HSE06 on r2SCAN geometries predicts that an O atom (neighbours Ga at 1.81 Å (which has 4 O), In at 2.07 Å (5 O), In at 2.11 Å (5 O); 3.23 Å from the defect) at an O vacancy (charge +1; the missing O was bonded to 2 In and 1 Ga; nearest metals In at 1.9 Å, In at 2.0 Å, Ga at 2.6 Å, Ga at 2.7 Å and In at 3.5 Å) in amorphous InGaZnO4 (remark: a learned potential made the glass) has a s-projected atomic spin population (PAW sphere) of 0.004 electrons and a spin-up minus spin-down p occupancy of the atom's PAW sphere of 0.053 electrons.